Simulation summary

orthorhombic Pmc2₁ MgZnO2 with Ce at 2.6×10²¹ cm⁻³ on 12.5% of Zn sites, ordered-alloy model without spin-orbit coupling, periodic arrangement of neutral dopant atoms, undoped bulk r2SCAN cell dimensions
functional: r²SCAN
remark: the same calculation in HSE06 missed its lab check; dopant states pin the Fermi level, so the carrier count is an estimate
a-axis optical mass m*_opt (undoped host, rigid bands, same electron concentration): 0.548 m₀
optical effective mass along b of the undoped host in the rigid-band approximation at the same electron concentration: 0.568 m₀
c-axis optical effective mass of the undoped host at the same electron density in the rigid-band approximation: 0.556 m₀

orthorhombic Pmc2₁ MgZnO2 with Nb at 1.3×10²¹ cm⁻³ on 6.25% of Mg sites, ordered-alloy model without spin-orbit coupling, periodic arrangement of neutral dopant atoms, undoped bulk r2SCAN cell dimensions
functional: LAK on r²SCAN geometries
remark: the same calculation in HSE06 missed its lab check
a-axis optical mass m*_opt (undoped host, rigid bands, same electron concentration): 0.496 m₀
optical effective mass along b of the undoped host in the rigid-band approximation at the same electron concentration: 0.514 m₀
c-axis optical effective mass of the undoped host at the same electron density in the rigid-band approximation: 0.505 m₀